trigonal ZrNb<sub>2</sub>Si<sub>2</sub>C<sub>5</sub> (#156), phosphorus-on-carbon substitution (P<sub>C</sub>) (next to 3 Nb and 1 Si), sublattice concentration 1/20; DFT (PBEsol); density of states within about 0.4 eV of the Fermi level: 0.282 states/eV per atom